Computed values

scalar-relativistic PBE0 run on Ag–Pt pair (neutral atoms, isolated), lowest-energy state found, classical scattering from the repulsive branch, as a function of c.m. collision energy (remark: not checked against measurements) finished: diffusion cross-section Q⁽¹⁾ at E = 100 eV = 5.43 Å², diffusion cross-section Q⁽¹⁾ at E = 300 eV = 3.56 Å², diffusion cross-section Q⁽¹⁾ at E = 1000 eV = 2.07 Å², diffusion cross-section Q⁽¹⁾ at E = 3000 eV = 1.18 Å²